First-principles data

Within SevenNet-l3i5 (machine-learned potential), sulfur on the oxygen site (S_{O}) in La5Sn3O (space group Fmmm, orthorhombic) (1-in-4 replacement) is found to have a substitution energy of 2.86 eV. Mo2Se3Te (space group P-1) was studied in rVV10, where its atomic volume equals 23.1 Å^3/atom. Within hybrid DFT (HSE06), LaYSc2O6 (space group Pmn2_1, orthorhombic) is found to have a calculated bandgap of 6.12 eV. Within DFT (r2SCAN), aluminum on the silicon site (Al_{Si}) (site 1 of 2) in HfSiC2 (space group P6_3mc, hexagonal) (25% Al doping) is found to have a cell parameter a of 3.323 Å, a unit-cell parameter c of 22.38 Å, a ⟨d_NN⟩ (dopant site, 4-fold coordination) of 2.046 Å and a change in cell volume per atom of 2.341 %. The (10-10) surface of MgNi (space group P6_3/mmc, hexagonal) (film thickness 12.9 Å) was studied in DFT (LDA), where its electron work function equals 4.13 eV. The (11-20) surface of LaHfAu2Ga2 (space group P-6m2, hexagonal) (film thickness 8.9 Å) was studied in r2SCAN+SOC, where its DOS within ~0.2 eV of E_F equals 0.720 states/eV per atom. Pt8Cu (space group I4/mmm) was studied in rev-vdW-DF2, where its DOS within ~0.4 eV of E_F equals 1.298 states/eV per atom. Within PET-OMAD-S (machine-learned potential), HfTi4C2N3 (space group C2/m, monoclinic) (remark: without LO-TO splitting) is found to have a highest-frequency Γ mode without LO–TO splitting of 690 cm⁻¹. Within WC, a neutral C interstitial in TaTi3C4 (space group Pm-3m) (32-atom cell) is found to have a DOS within ~0.4 eV of E_F of 0.261 states/eV per atom. Within rev-vdW-DF2, Sn3S2Se4 (space group C2/m, monoclinic) (remark: doubtful) is found to have a CBM effective mass of 0.30 m₀. Within DFT (r2SCAN), CdHg2SSe2 (space group Cm, monoclinic) is found to have a calculated gap between the highest occupied and lowest unoccupied levels of 0.106 eV. Within vdW-DF2, Ti3Zn2Ga (space group Cmmm) (remark: doubtful: it includes the strain energy of another functional's geometry) is found to have a ΔE_f of -0.17 eV atom⁻¹.